Computed values

Compound & Symmetry & System & Method & Remark & Density of states within about 0.2 eV of the Fermi level [states/eV per atom] \\
\hline
Sc2Au2Zn3 & C2/m & (100) surface, 4.4 Å film & r²SCAN & - & 0.665 \\
Sc$_{2}$Ni$_{6}$B & Fm$\bar{3}$m & - & r²SCAN & - & 0.696 \\
Pd$_{7}$BiTe$_{2}$(100) slab & I4/mmm & 6.5 Å film & HSE06 & doubtful & 0.427 \\
bct Sn & I4/mmm & (101) surface, 15.4 Å film & MVS & - & 0.511 \\